DFT results

We ran PW91 on cadmium antimonide (space group #216) (remark: doubtful: it includes the strain energy of another functional's geometry) and found that its E − E(Pbca) is 215.3 meV per atom.

We ran LDA on palladium disulfide (space group #194) and found that its E − E(Pbca) is 379.2 meV per atom.